Computed values

Q: What does r2SCAN give for calcium copper iridium oxide (Ca3CuIrO6) [C2/c, no. 15]?
A: The average Bader volume of Ca is 11.6 Å^3, the average Bader volume of Cu is 11.2 Å^3, the average Bader volume of Ir is 11.5 Å^3 and the average Bader volume of O is 12.9 Å^3.

Q: What does r2SCAN give for the Fe-Co compound Fe4Co3 [R3m, no. 160]?
A: The atomic volume is 11.4 Å^3/atom.

Q: What does r2SCAN give for the Y-Fe-Rh-Ga compound Y2FeRhGa4 [Amm2, no. 38]?
A: The formation energy from the elements is -0.64 eV/atom.

Q: What does r2SCAN+rVV10 give for Cu2BrCl3 [C2/m, no. 12]?
A: The formation energy from the elements is -0.70 eV/atom.

Q: What does r2SCAN+rVV10 give for Sr3B2Se6 [C2/c, no. 15]?
A: The atomic volume is 26.1 Å^3/atom.

Q: What does r2SCAN give for BaPbBr2F2 [P4mm, no. 99]?
A: The formation energy from the elements is -2.63 eV/atom.

Q: What does r2SCAN+U give for Tm2Cu(SO4)2(TeO3)2 [P-1]?
A: The average spin moment per Cu atom including induced moments is 1 Bohr magnetons.

Task: estimate the r2SCAN result for the Ti-Al compound Ti2Al [Cmcm, no. 63].
Answer: Ti–Al nearest-neighbor distance 2.77 angstrom and Ti–Ti nearest-neighbor distance 2.82 angstrom

Task: estimate the HSE06 result for cesium sodium mercury telluride (CsNaHgTe2) [I-4m2, no. 119].
Answer: calculated electronic band gap 1.12 eV

Q: What does r2SCAN give for the Sr-Zn-Ga compound Sr3ZnGa2 [Cmmm, no. 65]?
A: The ρλ product along the least favorable axis is 15.8 ×10⁻¹⁶ Ω m².

Task: estimate the r2SCAN result for barium rhodium oxide (Ba4RhO6) [I4/mmm, no. 139].
Answer: μ_Rh 0.54 Bohr magnetons

Q: What does r2SCAN give for V8Cr2Mn [C2/m]?
A: The ρλ product along the least favorable axis is 10.4 ×10⁻¹⁶ Ω m² and the degree of transport spin polarisation is 35 %.

Task: estimate the r2SCAN shifted to the HSE06 gap result for Cu2RhTeO6 [P-1].
Answer: refractive index at 589 nm in a direction 23° from the a axis 2.15, refractive index n at 28° from [010] (λ = 589 nm) 2.42 and refractive index n for 589 nm light polarised at 27° to the c axis 2.70

Task: estimate the r2SCAN+U result for chromium titanium tantalum oxide (CrTiTaO6) [P42nm, no. 102].
Answer: CBM effective mass 1.70 m₀

Task: estimate the r2SCAN result for the Sc-Pt-Cu compound Sc5Pt4Cu [P4/mmm, no. 123] (remark: metallic, and in good metals electrons carry most of the heat).
Answer: ratio of bulk to shear moduli (K/G) 2.98, longitudinal acoustic velocity 4.43 km s⁻¹, transverse sound velocity 2.13 km s⁻¹, average speed of sound 2.40 km s⁻¹, Debye temperature θD 275 K and theoretical minimum κL 0.72 W/m·K

Q: What does r2SCAN shifted to the HSE06 gap give for the Ba-Sn compound Ba3Sn2 [P43212, no. 96]?
A: The calculated excess of the optical onset over the energy gap is 0.17 eV, the E_onset (direct absorption, α = 10/μm) is 0.98 eV, the direct optical absorption coefficient α at λ = 589 nm is 47 per μm and the ideal solar conversion efficiency of a 0.5 micron thick PV cell without phonon-assisted absorption is 22.4 %.

Task: estimate the r2SCAN result for VPd12Bi3 [P4/mmm].
Answer: net magnetic moment μ 0.15 μ_B/atom

Task: estimate the r2SCAN result for the 119Sn Mössbauer spectrum of La2PdSn2 [C2/m].
Answer: average isomer shift relative to CaSnO3 or SnO2 1.86 mm/s

Q: What does r2SCAN+rVV10 give for SmTbNBr3 [C2/m, no. 12]?
A: The atomic volume is 26.1 Å^3/atom.

Task: estimate the r2SCAN+U result for Cu2Mg(PO4)2 [P1, no. 1].
Answer: atomic volume 10.9 Å^3/atom

Task: estimate the r2SCAN result for the V-Co compound VCo5 [Cmmm, no. 65].
Answer: Co–Co nearest-neighbor distance 2.46 angstrom and V–Co nearest-neighbor distance 2.48 angstrom

Q: What does r2SCAN shifted to the HSE06 gap give for zinc protactinium neptunium oxide (Zn2PaNpO8) [C2/m, no. 12]?
A: The calculated excess of the optical onset over the energy gap is 0.14 eV, the E_onset (direct absorption, α = 10/μm) is 3.63 eV, the direct optical absorption coefficient α at λ = 589 nm is 0.00 per μm and the ideal solar conversion efficiency of a 0.5 micron thick PV cell without phonon-assisted absorption is 8.6 %.

Task: estimate the r2SCAN result for the Zn-In-Ga compound ZnIn2Ga2 [P4/mbm, no. 127].
Answer: mean net atomic charge of Zn from Bader analysis -0.05 e, mean net atomic charge of In from Bader analysis 0.17 e and mean net atomic charge of Ga from Bader analysis -0.14 e

Task: estimate the r2SCAN+U result for Rb2Pu(BO3)2 [R-3m, no. 166].
Answer: mean net atomic charge of Rb from Bader analysis 0.86 e, mean net atomic charge of Pu from Bader analysis 2.57 e, mean net atomic charge of B from Bader analysis 2.41 e and mean net atomic charge of O from Bader analysis -1.52 e